Simulation summary

crystal, system, functional, remark, "surface stress σ_s parallel to the 5.06 Å side of the cell (+ tensile, − compressive) [N/m]", "transverse surface stress (90° to the 5.06 Å cell axis, tensile > 0) [N/m]", absolute value of the shear surface stress τ_xy with x parallel to the 5.06 Å lattice vector [N/m]
"t-Hf0.5Zr0.5O2 (110) slab in vacuum (P42/nmc, 6 cation layers)", "indexed with a = 3.6 Å, b = 3.6 Å, c = 5.2 Å, alternating Hf/Zr layers, coverage of 4 H2O per 26 Å² surface cell on each side", r2SCAN+rVV10, not checked against measurements, -0.72, 0.47, 0.01